DFT results

Calculations on SiCl2F2(ads) → SiCl2F(ads) + F(ads) on Ni-terminated δ-Ni2Si(100) (axes b < a < c) with harmonic transition-state theory on RPBE//rev-vdW-DF2 (remark: the path may rise further; only an estimate, as no saddle converged; further bonds break past the saddle) yield a common logarithm of the rate constant of the back reaction in s⁻¹ per site, at 300 °C and unit coverages of 8.3 and a log10 of the reactive sticking coefficient at 300 °C of -7.7.

With dielectric-dependent range-separated hybrid r2SCAN, we obtain for Si on Mo's site in free-standing monolayer 2H-MoS2 a q at E_F = E_VBM + E_g/2 of 0.00 e, a stable charge state, max. of 1 e and a lowest accessible stable charge state q of -2 e.